DFT results

Crystal; Space group; System; Method; Remark; Energy of formation [eV]
NaAgV2O4F4; P2/c; neutral Cu at an interstitial site (Cu_i), 48 atoms per supercell, pure elements as reference; DFT (r2SCAN); -; 1.2
CdAl4P4Se; R3m; neutral P vacancy (V_P) (site 3 of 4), 40 atoms per supercell, pure elements as reference; DFT (LDA); doubtful: it includes the strain energy of another functional's geometry; 4.2
Sr2Rh4PdSb3; P-4m2; neutral Sr vacancy (V_Sr), 30 atoms per supercell, pure elements as reference; hybrid DFT (HSE06); doubtful: it includes the strain energy of another functional's geometry; 3.6
MnGa2S2Se2; P1; neutral Se vacancy (V_Se) (site 1 of 2), 35 atoms per supercell, pure elements as reference; r2SCAN+rVV10; doubtful: it includes the strain energy of another functional's geometry; 3.0
Hf4Zr4CN7; Cm; neutral O at an interstitial site (O_i), 48 atoms per supercell, pure elements as reference; MACE-MPA-0 (machine-learned potential); -; -0.5
Cd4Hg2Se3Te3; P3m1; neutral Te on the Se site (Te_Se) (site 1 of 3), 36 atoms per supercell, pure elements as reference; DFT (PBEsol); -; 0.3
BaIrRhP2; I-4m2; neutral Ba vacancy (V_Ba), 25 atoms per supercell, pure elements as reference; DFT (PBEsol); -; 2.6
Ca2Pd3AgAs4; P-4m2; neutral Ag self-interstitial (Ag_i), 40 atoms per supercell, pure elements as reference; DFT (r2SCAN); -; 1.7
Hf2V3Co; R-3m; neutral B at an interstitial site (B_i), 24 atoms per supercell, pure elements as reference; r2SCAN+rVV10+SOC; -; 0.3
Bi3Se3O; P63/m; neutral Bi-on-Se antisite, 28-atom cell, from the pure elements; DFT (PBEsol); doubtful; 1.0
Ti6InBi; Pm-3; neutral Bi vacancy (V_Bi), 32 atoms per supercell, pure elements as reference; r2SCAN+SOC; -; 3.8
ordered In0.25Ga0.5Al0.25As; Pm; neutral As vacancy (V_As) (next to 2 Al, 1 Ga and 1 In), 32 atoms per supercell, pure elements as reference; DFT (PBEsol); -; 2.8
LaYSeS; R3m; neutral S vacancy (V_S), 28 atoms per supercell, pure elements as reference; DFT (PBEsol); -; 4.8
InGa5P6; Pm; neutral Li at an interstitial site (Li_i), 24 atoms per supercell, pure elements as reference; SevenNet-0+D3(BJ) (machine-learned potential); -; -0.7
Zr2InSn; P4/mmm; neutral Sn vacancy, 32-atom cell, from the pure elements; DFT (r2SCAN); -; 2.4
Ta2MoAlN2; P4/nmm; neutral Ta vacancy (site 1 of 2), 48-atom cell, from the pure elements; MS1; doubtful: it includes the strain energy of another functional's geometry; 2.3
MoVS3Te; P-6m2; neutral S vacancy (Vac_S) (site 3 of 3), 36 atoms per supercell, pure elements as reference; DFT (r2SCAN); doubtful: it includes the strain energy of another functional's geometry; 1.3
Sr2CaZn3Sn4; P-4m2; neutral Zn on the Sn site (Zn_Sn) (site 2 of 3), 30 atoms per supercell, pure elements as reference; MACE-MPA-0 (machine-learned potential); -; 0.3
Zr3Ni4Ge2Si2; C2/m; neutral H at an interstitial site (H_i), 33 atoms per supercell, pure elements as reference; BEEF-vdW; doubtful: it includes the strain energy of another functional's geometry; 0.9
Al2PAs; R3m; neutral As-on-P antisite (site 3 of 4), 48-atom cell, from the pure elements; DFT (r2SCAN); -; 0.2
ordered ZnS0.625Se0.375; Pmm2; neutral Se on the S site (Se_S) (site 3 of 3), 32 atoms per supercell, pure elements as reference; DFT (PBEsol); -; 0.3
Ca2YAu3; Cmmm; neutral Au-on-Y antisite, 24-atom cell, from the pure elements; hybrid DFT (HSE06); doubtful: it includes the strain energy of another functional's geometry; 0.7
FePt6Pd; P4/mmm; neutral Pd vacancy, 32-atom cell, from the pure elements; MACE-MPA-0 (machine-learned potential); -; 0.9
Sc2ZrS3; P63/mmc; neutral Sc vacancy, 36-atom cell, from the pure elements; OFR2; doubtful: it includes the strain energy of another functional's geometry; 0.8